DFT results

| crystal | space group | system | functional | remark | result |
|---|---|---|---|---|---|
| Ru2B3 | P63/mmc | (0001) top surface, current in that plane and perpendicular to [11-20], single crystal with fully diffuse surfaces | r²SCAN + a Boltzmann size-effect model | not checked against measurements; its bulk resistivity comes from a calculation that missed its lab check | ρ_film (5 nm, 295 K) 8.07 uOhm cm; ρ_film (10 nm, 295 K) 6.25 uOhm cm; ρ_film (20 nm, 295 K) 5.25 uOhm cm |
| ordered Hf0.5Zr0.5O2 | #7 | V_O-C_O pair, polar orthorhombic phase, Hf and Zr in alternate (001) planes, charge +1, spin 1/2, on the O site with 2 Hf and 2 Zr at a mean 2.19 Å and the O site with 2 Hf and 2 Zr at a mean 2.19 Å, about C1 symmetry, nucleus: O with 2 Hf at 2.04 to 2.13 Å and 1 Zr at 2.14 Å, 2.84 Å from the atom with the most spin | DFT-HSE06 | this charge is never the stable one | l = 1 component of the spin population in the atom's PAW sphere 0.026 electrons |
| perovskite-type SrHfO3 with 2 La and 1 vacancy, both on the Sr sublattice, per 8 formula units | - | most stable of the arrangements considered, mechanically free, symmetry Pm, pseudocubic a, b, c from shortest to longest | DFT-PBEsol | the same calculation in r2SCAN+rVV10 missed its lab check | soft-mode frequency (E ∥ a) 126 cm⁻¹; ω_soft (E ∥ b) 87 cm⁻¹; soft-mode frequency ωs in the c direction 218 cm⁻¹; soft-mode share of the a-axis lattice permittivity 0.15; b-axis soft-mode contribution normalized to the b-axis ionic dielectric constant 0.12; ratio of the soft-mode dielectric strength to the ionic permittivity along c 0.14 |
| diamond-cubic Ge | Fd-3m | W on Ge's site, in its lowest form at each charge | DFT-HSE06 | - | change in defect formation energy at -1.5% volumetric strain under hydrostatic deformation, charge state 0 34 meV; change in defect formation energy at +1.5% volumetric strain under hydrostatic deformation, charge state 0 -32 meV; change in defect formation energy at -2% biaxial strain in the (001) plane, most favorable orientation, charge state 0 41 meV; change in defect formation energy at +2% biaxial strain in the (001) plane, most favorable orientation, charge state 0 -67 meV; E_form(ε = -1%) − E_form(ε = 0), uniaxial σ ∥ [110], q = 0, lowest-energy orientation 11 meV; E_form(ε = +1%) − E_form(ε = 0), uniaxial σ ∥ [110], q = 0, lowest-energy orientation -16 meV |